tetragonal CuI, uniaxial [110] strain of +1% | PBE+D3(BJ) | unit-cell parameter a: 4.036 Å | lattice parameter c: 6.251 Å | theoretical density: 6.214 g/cc | mean NN distance: 2.660 Å | shortest center-to-vertex distance in the I coordination polyhedron: 2.660 Å | largest I–ligand distance in the first coordination shell: 2.660 Å [measured: unstrained CuI (F-43m): density = 5.62 g/cm³ (288 to 298 K)]